Relaxed structures from a DFT study of interstitial H near the interface of SiO2 on Si(111)

They can include metastable forms and reference structures, such as a clean host or a free molecule. Learned potentials proposed many of the starting structures, and made any amorphous part.

A periodic cell (H7O85Si182, charge -1), relaxed in r2SCAN:
274
Lattice="11.5491 0 0 0 13.3358 0 -0.2515 0.7446 30.4363" pbc="T T T"
Si 9.542 3.628 0.543
Si 7.614 0.204 0.63
Si 11.438 0.285 0.675
Si 1.957 3.453 0.721
Si 0.033 6.902 0.715
Si 3.755 6.936 0.72
Si 1.855 10.278 0.701
Si 5.608 10.339 0.675
Si 9.588 10.264 0.653
Si 3.782 0.391 0.762
Si 5.674 3.601 0.797
Si 7.619 6.856 0.829
Si 7.592 9.17 1.331
Si 7.647 2.465 1.376
Si 11.458 2.511 1.422
Si 1.849 12.524 1.417
Si 1.898 5.72 1.47
Si 9.612 5.81 1.468
Si 11.493 9.139 1.469
Si 3.754 9.156 1.504
Si 5.675 12.527 1.491
Si 9.542 12.474 1.462
Si 5.66 5.819 1.562
Si 3.82 2.502 1.734
Si 7.619 9.16 3.737
Si 7.648 2.473 3.77
Si 11.474 2.495 3.803
Si 1.876 5.776 3.835
Si 9.589 5.805 3.825
Si 11.48 9.144 3.823
Si 1.85 12.5 3.795
Si 5.694 12.501 3.846
Si 9.55 12.482 3.818
Si 5.687 5.823 3.895
Si 3.777 9.154 3.851
Si 3.794 2.488 4.025
Si 1.826 1.365 4.648
Si 9.556 1.371 4.601
Si 7.643 4.699 4.587
Si 11.492 4.697 4.637
Si 1.852 8.017 4.6
Si 9.537 8.044 4.583
Si 5.714 8.06 4.62
Si 3.762 11.385 4.623
Si 7.622 11.364 4.593
Si 11.479 11.374 4.598
Si 5.745 1.369 4.664
Si 3.781 4.72 4.715
Si 1.838 1.36 7.008
Si 5.732 1.363 7.01
Si 9.557 1.37 6.966
Si -0.057 4.703 6.986
Si 3.785 4.713 7.042
Si 7.644 4.707 6.95
Si 1.859 8.029 6.957
Si 9.549 8.041 6.957
Si 5.717 8.054 6.978
Si 3.774 11.379 6.985
Si 7.634 11.363 6.958
Si 11.478 11.373 6.958
Si 9.557 3.595 7.747
Si 1.842 10.25 7.748
Si 7.646 0.24 7.771
Si 11.46 0.246 7.785
Si 3.783 0.264 7.785
Si 1.853 3.588 7.787
Si 5.729 3.596 7.763
Si 3.786 6.942 7.772
Si 7.63 6.928 7.765
Si 11.481 6.933 7.753
Si 5.706 10.273 7.77
Si 9.557 10.261 7.761
Si 1.861 3.59 10.135
Si 5.738 3.593 10.108
Si 9.561 3.598 10.096
Si -0.053 6.934 10.116
Si 3.79 6.934 10.119
Si 7.632 6.932 10.134
Si 1.84 10.244 10.105
Si 5.711 10.272 10.13
Si 9.563 10.265 10.13
Si 7.638 13.576 10.125
Si 11.461 13.58 10.146
Si 3.786 0.263 10.153
Si -0.081 2.482 10.892
Si 3.807 2.511 10.901
Si 7.656 2.465 10.888
Si 1.871 5.815 10.914
Si 5.7 5.804 10.912
Si 9.571 5.824 10.883
Si -0.079 9.141 10.946
Si 3.774 9.156 10.885
Si 7.639 9.163 10.919
Si 1.847 12.458 10.895
Si 5.713 12.483 10.948
Si 9.535 12.475 10.967
Si -0.066 2.476 13.235
Si 3.824 2.525 13.248
Si 7.661 2.453 13.236
Si 9.59 5.828 13.232
Si 3.77 9.168 13.226
Si 1.849 12.447 13.243
Si 1.888 5.813 13.278
Si 5.695 5.793 13.273
Si -0.088 9.134 13.327
Si 7.645 9.171 13.285
Si 5.703 12.49 13.318
Si 9.512 12.482 13.343
Si 1.891 1.367 13.884
Si 7.671 4.688 13.931
Si 5.698 8.043 13.947
Si -0.048 4.697 14.021
Si 5.723 1.4 14.06
Si 9.578 1.389 14.111
Si 1.879 8.034 14.054
Si 9.519 8.011 14.128
Si -0.106 11.373 14.075
Si 3.773 11.361 14.075
Si 3.778 4.717 14.185
Si 7.592 11.358 14.199
Si 2.048 1.278 16.168
Si 7.693 4.646 16.246
Si 5.694 8.058 16.263
Si 5.625 1.355 16.403
Si 0.003 4.702 16.369
Si 1.899 8.054 16.41
Si 11.393 11.366 16.435
Si 3.747 11.468 16.427
Si 9.616 1.398 16.5
Si 9.483 7.944 16.524
Si 3.784 4.719 16.633
Si 7.55 11.339 16.627
Si 1.832 3.413 17.131
Si 5.806 3.598 17.145
Si 7.449 6.787 17.142
Si 1.806 10.301 17.099
Si 0.103 13.635 17.055
Si 9.627 3.672 17.222
Si -0.025 6.926 17.155
Si 7.59 13.666 17.16
Si 3.862 7.04 17.297
Si 5.532 10.179 17.268
Si 9.501 10.166 17.3
Si 3.79 13.608 17.402
O 0.509 0.465 18.661
O 1.518 3.005 18.724
O 6.923 6.465 18.703
O 1.651 10.303 18.736
O 7.456 0.564 18.795
O 6.155 3.861 18.756
O 9.737 3.899 18.869
O 4.147 7.421 18.909
O 5.249 9.833 18.886
O 9.569 9.94 18.954
Si 1.21 1.636 19.536
Si 0.167 6.821 19.484
Si 6.571 5.162 19.631
Si 4.541 8.713 19.845
H 1.204 5.837 19.873
O 10.251 6.276 20.029
O 0.593 8.279 20.117
O 7.989 11.682 20.062
Si 8.043 13.29 20.148
Si 9.527 4.82 20.195
Si 1.618 9.549 20.15
O 2.546 1.108 20.276
H 4.139 12.181 20.321
Si 8.914 10.392 20.358
O 9.553 13.796 20.369
O 7.934 4.898 20.462
O 3.14 9.154 20.527
O 0.15 1.927 20.727
O 5.318 5.372 20.655
H 4.204 11.828 20.973
O 5.537 8.487 21.134
O 7.996 9.257 21.05
O 1.128 10.626 21.246
Si 10.669 0.906 21.436
O 10.057 10.749 21.425
O 7.202 13.781 21.406
O 10.15 4.166 21.52
O 4.783 1.446 21.561
Si 3.181 1.488 21.695
O -0.111 12.913 21.937
Si 6.713 9.174 22.033
Si -0.106 11.301 22.013
O 2.723 2.983 22.145
Si 5.2 5.517 22.259
Si 6.044 0.897 22.387
O 1.397 6.802 22.578
O 6.304 10.645 22.584
O 10.053 1.786 22.663
O 6.648 6.104 22.661
O 3.952 6.451 22.741
Si 10.449 3.357 22.868
H 0.599 7.195 22.937
O 2.674 13.796 22.855
O 5.128 4.115 23.065
O 0.435 3.475 23.272
O 5.578 13.011 23.313
O 6.644 2.025 23.366
O 7.099 8.425 23.443
Si 2.003 3.409 23.535
Si 2.57 6.351 23.601
O -0.007 10.861 23.557
Si 6.043 11.584 23.868
Si 7.024 6.908 23.993
Si 6.007 3.281 24.128
O 9.686 4.024 24.115
O 2.481 4.823 24.095
Si 2.281 0.723 24.409
O 8.424 6.348 24.621
O 2.352 2.312 24.673
O 0.758 13.616 24.668
O 7.217 4.082 24.808
O 4.827 11.061 24.791
O 7.343 11.753 24.837
O 2.303 10.886 24.934
H 9.866 13.079 24.851
O 5.793 6.629 25.038
O 2.395 7.181 24.994
Si 0.72 10.598 24.959
Si 8.643 4.781 25.052
O 5.037 2.835 25.343
O 0.579 9.037 25.297
O 3.308 13.257 25.368
Si 3.55 11.669 25.573
Si 11.111 13.073 25.614
Si 1.484 7.955 26.08
O 0.026 11.568 26.053
Si 7.549 11.986 26.427
O 9.094 4.675 26.604
Si 5.732 6.267 26.621
O 7.532 13.556 26.812
Si 5.086 3.245 26.906
O 0.364 7.135 26.946
O 8.95 11.305 26.878
O 10.928 13.991 26.922
O 5.786 4.705 27.017
O 7.046 7.018 27.146
O 2.483 8.613 27.176
O 6.375 11.27 27.248
O 3.766 11.437 27.165
O 4.365 6.805 27.263
O 3.624 3.306 27.564
O 5.913 2.125 27.715
O 8.479 2.432 27.795
O 10.933 3.168 27.794
O 10.642 9.378 27.78
Si 7.308 1.356 27.94
O 1.556 1.763 27.907
Si 9.419 3.729 27.878
Si -0.045 1.667 28.024
Si 3.77 8.094 28.011
O 4.914 9.229 28.021
Si 5.029 10.838 27.988
O 9.481 7.055 28.072
Si 10.921 7.79 28.057
Si 9.318 10.277 28.069
O 8.077 9.239 28.225
Si 7.981 7.627 28.275
Si 2.685 2.626 28.675
O 9.22 4.455 29.318
O 7.326 0.724 29.426
O 9.473 11.112 29.441
O 11.069 1.082 29.467
O 0.025 7.613 29.517
O 3.376 7.695 29.513
O 5.077 11.365 29.504
O 3.516 1.571 29.595
O 1.986 3.807 29.561
H 1.621 10.976 29.644
O 7.288 7.222 29.661
H 5.257 4.364 29.752

A periodic cell (H7O85Si182, net moment 1 μB), relaxed in r2SCAN:
274
Lattice="11.5491 0 0 0 13.3358 0 -0.2515 0.7446 30.4363" pbc="T T T"
Si 7.61 0.205 0.636
Si 9.535 3.628 0.55
Si 11.437 0.286 0.673
Si 1.949 3.458 0.734
Si 0.027 6.906 0.728
Si 3.75 6.935 0.729
Si 1.848 10.28 0.705
Si 5.602 10.344 0.67
Si 9.585 10.269 0.655
Si 3.778 0.395 0.773
Si 5.666 3.604 0.808
Si 7.609 6.858 0.834
Si 7.585 9.174 1.329
Si 7.639 2.467 1.382
Si 11.451 2.51 1.427
Si 1.846 12.525 1.423
Si 1.892 5.723 1.482
Si 9.604 5.812 1.471
Si 11.486 9.144 1.477
Si 3.75 9.159 1.503
Si 5.671 12.529 1.495
Si 9.54 12.478 1.466
Si 5.654 5.821 1.573
Si 3.813 2.506 1.747
Si 7.612 9.164 3.736
Si 7.639 2.475 3.776
Si 11.465 2.496 3.808
Si 1.868 5.778 3.845
Si 9.58 5.807 3.829
Si 11.472 9.147 3.829
Si 1.843 12.503 3.8
Si 5.687 12.503 3.85
Si 9.544 12.485 3.822
Si 5.679 5.826 3.905
Si 3.77 9.157 3.851
Si 3.786 2.492 4.036
Si 9.548 1.373 4.605
Si 7.635 4.701 4.591
Si 11.482 4.698 4.64
Si 1.845 8.021 4.603
Si 9.528 8.047 4.583
Si 5.707 8.065 4.621
Si 3.755 11.387 4.624
Si 7.615 11.367 4.594
Si 11.472 11.377 4.602
Si 1.818 1.367 4.653
Si 5.737 1.37 4.668
Si 3.772 4.724 4.724
Si 1.828 1.363 7.012
Si 5.723 1.365 7.014
Si 9.547 1.371 6.97
Si 7.634 4.71 6.953
Si 11.48 4.705 6.991
Si 1.849 8.032 6.96
Si 9.539 8.044 6.958
Si 5.707 8.059 6.98
Si 3.764 11.381 6.988
Si 7.625 11.365 6.961
Si 11.468 11.375 6.962
Si 3.775 4.718 7.05
Si 1.833 10.253 7.75
Si 7.636 0.242 7.774
Si 11.45 0.248 7.788
Si 3.773 0.266 7.786
Si 1.842 3.591 7.79
Si 5.72 3.598 7.764
Si 9.544 3.597 7.75
Si 3.777 6.949 7.776
Si 7.619 6.931 7.766
Si 11.47 6.936 7.753
Si 5.696 10.277 7.772
Si 9.547 10.263 7.763
Si 1.848 3.595 10.138
Si 5.728 3.597 10.11
Si 9.544 3.603 10.099
Si -0.066 6.937 10.115
Si 3.779 6.938 10.124
Si 7.62 6.936 10.134
Si 1.828 10.245 10.106
Si 5.7 10.274 10.133
Si 9.552 10.267 10.132
Si 7.627 13.578 10.129
Si 11.448 13.582 10.148
Si 3.774 0.265 10.155
Si 3.797 2.514 10.896
Si 7.64 2.465 10.894
Si 11.451 2.485 10.885
Si 1.858 5.82 10.915
Si 5.689 5.809 10.913
Si 9.558 5.829 10.885
Si -0.091 9.142 10.948
Si 3.762 9.162 10.889
Si 7.628 9.166 10.922
Si 1.835 12.459 10.894
Si 5.7 12.486 10.949
Si 9.523 12.476 10.968
Si -0.096 2.49 13.226
Si 3.812 2.539 13.246
Si 7.654 2.461 13.245
Si 9.576 5.834 13.232
Si 3.757 9.161 13.233
Si 1.828 12.443 13.243
Si 1.873 5.819 13.278
Si 5.684 5.796 13.273
Si -0.102 9.133 13.328
Si 7.634 9.169 13.286
Si 5.698 12.487 13.322
Si 9.499 12.484 13.344
Si 1.871 1.375 13.833
Si 7.659 4.697 13.941
Si 5.706 1.401 14.048
Si -0.062 4.706 14.024
Si 5.689 8.044 13.954
Si 9.565 1.386 14.123
Si 1.862 8.037 14.065
Si 9.506 8.013 14.136
Si 3.76 11.363 14.064
Si 11.425 11.37 14.078
Si 3.763 4.728 14.186
Si 7.584 11.355 14.204
Si 1.905 1.357 16.118
Si 7.688 4.661 16.256
Si 5.684 8.041 16.27
Si 5.7 1.412 16.404
Si -0.03 4.718 16.372
Si 1.877 8.038 16.422
Si 3.729 11.354 16.429
Si 11.371 11.362 16.436
Si 9.596 1.406 16.516
Si 9.47 7.948 16.533
Si 3.766 4.73 16.631
Si 7.544 11.333 16.63
Si 3.762 13.608 17.005
Si 1.755 10.274 17.127
Si 0.06 13.621 17.076
Si 1.802 3.46 17.152
Si 5.795 3.645 17.166
Si 9.61 3.676 17.242
Si 7.443 6.794 17.167
Si -0.048 6.929 17.18
Si 7.601 13.645 17.196
Si 3.846 7.041 17.315
Si 5.557 10.148 17.296
Si 9.489 10.163 17.317
O 1.505 3.007 18.729
O 6.916 6.474 18.724
O 0.553 13.787 18.653
O 7.442 0.544 18.822
O 6.143 3.877 18.772
O 1.623 10.305 18.76
O 9.73 3.899 18.883
O 4.134 7.408 18.924
O 5.273 9.8 18.905
O 9.563 9.943 18.964
Si 1.23 1.629 19.54
Si 0.164 6.81 19.509
Si 6.564 5.174 19.66
H 1.203 5.82 19.877
Si 4.546 8.69 19.868
H 4.575 12.588 19.979
O 10.249 6.268 20.053
O 0.603 8.266 20.132
O 7.995 11.679 20.097
O 2.616 1.114 20.204
Si 9.523 4.813 20.218
Si 1.616 9.542 20.176
H 4.929 11.976 20.208
Si 8.057 13.287 20.177
O 9.576 13.793 20.35
Si 8.91 10.377 20.379
O 7.93 4.898 20.476
O 3.149 9.17 20.527
O 0.192 1.884 20.749
O 5.309 5.377 20.674
O 7.987 9.231 21.041
O 5.536 8.46 21.153
O 1.13 10.611 21.275
Si 10.678 0.884 21.446
O 10.058 10.71 21.443
O 7.243 13.807 21.437
O 10.149 4.142 21.526
O 4.807 1.441 21.55
Si 3.204 1.485 21.662
O -0.125 12.883 21.948
Si 6.719 9.151 22.046
Si -0.114 11.273 22.043
O 2.723 2.974 22.1
Si 5.198 5.515 22.283
Si 6.054 0.889 22.403
O 1.396 6.814 22.591
O 6.318 10.629 22.578
O 10.051 1.767 22.659
O 6.65 6.097 22.671
O 3.952 6.452 22.76
O 2.665 13.782 22.797
Si 10.45 3.336 22.879
H 0.606 7.212 22.962
O 5.128 4.104 23.074
O 0.442 3.442 23.258
O 5.572 12.981 23.286
O 6.624 2.006 23.406
Si 2.012 3.39 23.505
O 7.113 8.411 23.454
Si 2.565 6.343 23.613
O -0.02 10.837 23.582
Si 6.047 11.566 23.864
Si 7.035 6.893 24.008
O 9.696 4.004 24.127
O 2.477 4.805 24.07
Si 6 3.279 24.152
Si 2.292 0.698 24.365
O 2.384 2.286 24.625
O 8.438 6.333 24.623
O 0.771 13.598 24.644
O 7.224 4.075 24.811
O 4.833 11.029 24.779
O 7.343 11.755 24.834
O 2.307 10.859 24.927
H 9.883 13.067 24.855
O 5.803 6.613 25.047
O 2.382 7.15 25.016
Si 0.723 10.579 24.98
Si 8.652 4.768 25.062
O 0.577 9.019 25.315
O 3.326 13.23 25.312
O 5.029 2.857 25.37
Si 3.557 11.646 25.556
Si 11.131 13.069 25.613
Si 1.478 7.935 26.1
O 0.047 11.568 26.068
Si 7.548 11.981 26.429
O 9.098 4.669 26.613
Si 5.743 6.271 26.635
O 7.526 13.548 26.819
O 10.956 0.666 26.909
Si 5.096 3.259 26.934
O 8.95 11.299 26.878
O 5.813 4.711 27.043
O 0.355 7.122 26.966
O 7.051 7.042 27.145
O 2.48 8.6 27.188
O 6.374 11.256 27.242
O 3.77 11.437 27.151
O 4.372 6.804 27.27
O 3.636 3.331 27.593
O 5.919 2.127 27.73
O 8.488 2.42 27.795
O 10.938 3.17 27.807
O 10.64 9.375 27.787
Si 7.311 1.351 27.947
O 1.569 1.778 27.909
Si 9.421 3.722 27.888
Si -0.031 1.671 28.026
Si 3.77 8.087 28.022
O 4.904 9.23 28.036
Si 5.026 10.838 27.986
O 9.476 7.054 28.098
Si 10.916 7.787 28.074
Si 9.32 10.28 28.078
Si 7.977 7.634 28.291
O 8.079 9.246 28.253
Si 2.689 2.64 28.69
O 9.211 4.446 29.326
O 7.33 0.721 29.434
O 9.482 11.122 29.445
O 11.082 1.075 29.464
O 0.025 7.619 29.533
O 3.377 7.681 29.523
O 5.073 11.376 29.5
O 3.516 1.581 29.61
O 1.98 3.815 29.576
H 1.61 10.981 29.649
O 7.27 7.22 29.667
H 5.247 4.369 29.764

A periodic cell (H7O85Si182, net moment 1 μB), relaxed in r2SCAN:
274
Lattice="11.5491 0 0 0 13.3358 0 -0.2515 0.7446 30.4363" pbc="T T T"
Si 7.606 0.193 0.638
Si 9.533 3.619 0.558
Si 11.434 0.277 0.684
Si 1.948 3.447 0.732
Si 0.025 6.896 0.724
Si 3.746 6.926 0.728
Si 1.847 10.272 0.705
Si 5.602 10.332 0.677
Si 9.582 10.259 0.655
Si 3.776 0.384 0.773
Si 5.666 3.594 0.806
Si 7.609 6.848 0.836
Si 7.585 9.164 1.333
Si 7.637 2.455 1.383
Si 11.45 2.502 1.431
Si 1.844 12.516 1.425
Si 1.889 5.713 1.479
Si 9.603 5.804 1.474
Si 3.747 9.149 1.504
Si 11.486 9.134 1.473
Si 5.668 12.519 1.498
Si 9.537 12.467 1.469
Si 5.652 5.812 1.57
Si 3.812 2.496 1.743
Si 7.612 9.157 3.739
Si 7.639 2.467 3.776
Si 11.466 2.49 3.81
Si 1.867 5.771 3.842
Si 9.581 5.802 3.829
Si 11.472 9.14 3.826
Si 1.843 12.495 3.802
Si 9.543 12.477 3.824
Si 5.679 5.819 3.901
Si 3.769 9.15 3.851
Si 5.686 12.495 3.852
Si 3.787 2.485 4.034
Si 9.549 1.366 4.605
Si 7.635 4.695 4.587
Si 11.482 4.693 4.64
Si 1.844 8.014 4.602
Si 9.529 8.041 4.584
Si 5.707 8.057 4.62
Si 3.755 11.38 4.625
Si 7.615 11.36 4.596
Si 11.472 11.37 4.601
Si 1.819 1.36 4.652
Si 5.737 1.363 4.668
Si 3.772 4.718 4.719
Si 7.636 4.706 6.948
Si 1.83 1.359 7.011
Si 5.725 1.36 7.012
Si 9.55 1.368 6.969
Si 3.778 4.714 7.045
Si 11.482 4.702 6.989
Si 1.851 8.028 6.958
Si 9.542 8.041 6.958
Si 5.71 8.054 6.978
Si 3.766 11.376 6.987
Si 7.627 11.361 6.962
Si 11.47 11.371 6.962
Si 9.546 3.595 7.745
Si 1.835 10.249 7.749
Si 7.639 0.239 7.773
Si 11.454 0.244 7.787
Si 3.775 0.262 7.784
Si 1.845 3.589 7.785
Si 5.722 3.594 7.758
Si 3.779 6.944 7.772
Si 7.622 6.927 7.761
Si 11.473 6.933 7.753
Si 5.699 10.272 7.77
Si 9.55 10.259 7.764
Si 1.852 3.597 10.131
Si 5.732 3.596 10.101
Si 9.548 3.605 10.093
Si -0.061 6.938 10.114
Si 3.783 6.936 10.119
Si 7.625 6.934 10.129
Si 1.832 10.244 10.106
Si 5.705 10.271 10.13
Si 9.556 10.266 10.133
Si 7.633 13.578 10.127
Si 11.454 13.58 10.148
Si 3.778 0.263 10.152
Si 3.801 2.515 10.886
Si 7.645 2.468 10.888
Si 11.455 2.488 10.875
Si 1.862 5.821 10.912
Si 5.694 5.807 10.905
Si 9.563 5.83 10.883
Si -0.087 9.143 10.95
Si 3.767 9.158 10.885
Si 7.632 9.162 10.918
Si 1.84 12.457 10.896
Si 5.706 12.484 10.941
Si 9.528 12.476 10.969
Si -0.088 2.495 13.212
Si 3.819 2.543 13.232
Si 7.662 2.468 13.237
Si 9.585 5.838 13.231
Si 3.766 9.154 13.226
Si 1.842 12.44 13.247
Si 1.878 5.823 13.276
Si 5.691 5.794 13.266
Si -0.097 9.136 13.331
Si 7.638 9.166 13.281
Si 5.71 12.489 13.31
Si 9.505 12.483 13.346
Si 1.876 1.381 13.818
Si 7.667 4.704 13.942
Si 5.718 1.408 14.031
Si -0.054 4.708 14.025
Si 5.695 8.042 13.96
Si 9.575 1.393 14.109
Si 1.869 8.04 14.068
Si 9.511 8.017 14.137
Si -0.115 11.373 14.084
Si 3.782 11.351 14.054
Si 3.77 4.73 14.177
Si 7.587 11.35 14.198
Si 1.887 1.401 16.094
Si 7.693 4.681 16.258
Si 5.69 8.023 16.263
Si 5.707 1.419 16.375
Si -0.025 4.744 16.375
Si 1.878 8.06 16.426
Si 3.708 11.379 16.401
Si 11.366 11.378 16.445
Si 9.607 1.442 16.497
Si 9.473 7.961 16.534
Si 3.776 4.753 16.617
Si 7.551 11.342 16.613
Si 3.737 13.644 16.993
Si 1.756 10.293 17.135
Si 0.062 13.646 17.066
Si 1.804 3.487 17.154
Si 5.801 3.655 17.156
Si 9.621 3.703 17.244
Si 7.444 6.819 17.18
Si -0.044 6.951 17.182
Si 7.63 13.669 17.165
Si 3.848 7.072 17.332
Si 9.486 10.173 17.325
Si 5.518 10.875 17.811
H 3.651 13.7 18.467
O 0.55 0.476 18.644
O 1.528 3.015 18.731
O 6.908 6.48 18.729
H 5.493 12.078 18.691
O 7.492 0.565 18.794
O 6.141 3.879 18.765
O 1.662 10.31 18.771
O 9.743 3.906 18.888
O 5.308 9.663 18.912
O 4.095 7.355 18.961
O 9.558 9.941 18.97
Si 0.166 6.817 19.51
Si 1.206 1.651 19.551
Si 6.562 5.173 19.657
H 1.206 5.826 19.873
Si 4.54 8.629 19.902
O 10.254 6.273 20.058
O 0.606 8.273 20.133
O 7.982 11.675 20.082
Si 9.526 4.819 20.223
Si 1.627 9.541 20.185
Si 8.054 13.285 20.159
O 2.548 1.112 20.271
Si 8.904 10.382 20.383
O 9.571 13.771 20.371
O 7.931 4.901 20.469
O 3.154 9.155 20.551
O 0.141 1.921 20.731
O 5.312 5.364 20.68
O 7.981 9.24 21.053
O 5.537 8.406 21.184
O 1.13 10.614 21.276
O 10.055 10.737 21.439
O 7.211 13.801 21.401
Si 10.671 0.891 21.453
O 4.779 1.405 21.541
O 10.136 4.153 21.543
Si 3.181 1.477 21.702
O -0.103 12.9 21.945
Si -0.111 11.288 22.04
O 2.731 2.973 22.147
Si 6.715 9.131 22.06
Si 5.197 5.503 22.288
Si 6.038 0.875 22.389
O 1.392 6.792 22.59
O 6.289 10.601 22.591
O 10.047 1.769 22.671
O 6.65 6.082 22.68
O 3.946 6.437 22.76
O 2.663 13.782 22.849
Si 10.447 3.339 22.889
H 0.597 7.184 22.958
O 5.124 4.095 23.08
O 0.44 3.447 23.261
O 5.571 12.967 23.279
O 6.614 1.994 23.386
Si 2.005 3.393 23.541
O 7.126 8.396 23.465
Si 2.562 6.337 23.618
O -0.024 10.851 23.579
Si 6.033 11.553 23.87
Si 7.033 6.879 24.016
Si 5.998 3.26 24.149
O 9.699 3.996 24.146
O 2.472 4.808 24.103
Si 2.277 0.704 24.411
O 8.431 6.317 24.638
O 2.356 2.292 24.671
O 0.755 13.599 24.671
O 7.223 4.051 24.812
O 4.817 11.037 24.793
O 7.332 11.741 24.836
O 2.293 10.873 24.939
H 9.864 13.067 24.863
O 5.795 6.604 25.049
O 2.382 7.165 25.008
Si 0.711 10.585 24.981
Si 8.645 4.752 25.074
O 0.57 9.022 25.31
O 5.029 2.829 25.366
O 3.312 13.238 25.359
Si 3.544 11.65 25.578
Si 11.109 13.063 25.627
Si 1.473 7.939 26.096
O 0.024 11.56 26.073
Si 7.539 11.97 26.43
O 9.083 4.653 26.627
Si 5.73 6.258 26.637
O 7.518 13.539 26.819
Si 5.088 3.24 26.929
O 8.94 11.289 26.879
O 10.93 13.989 26.928
O 5.796 4.696 27.035
O 0.351 7.12 26.958
O 7.039 7.024 27.152
O 2.474 8.599 27.188
O 6.364 11.248 27.245
O 3.758 11.422 27.169
O 4.359 6.793 27.269
O 3.626 3.308 27.586
O 5.915 2.117 27.733
O 8.485 2.404 27.812
O 10.932 3.161 27.816
O 10.633 9.367 27.788
O 1.558 1.759 27.912
Si 9.414 3.709 27.899
Si 7.304 1.337 27.952
Si -0.043 1.66 28.036
Si 3.762 8.079 28.022
O 4.902 9.217 28.039
Si 5.021 10.825 27.994
O 9.471 7.044 28.088
Si 10.911 7.779 28.069
Si 9.312 10.27 28.078
O 8.071 9.234 28.249
Si 7.972 7.621 28.289
Si 2.681 2.622 28.688
O 9.207 4.439 29.334
O 9.472 11.111 29.445
O 7.319 14.038 29.437
O 11.075 1.067 29.476
O 0.018 7.606 29.528
O 3.367 7.674 29.523
O 5.075 11.362 29.508
O 3.511 1.565 29.608
O 1.976 3.8 29.573
H 1.612 10.974 29.649
O 7.273 7.21 29.67
H 5.249 4.357 29.761
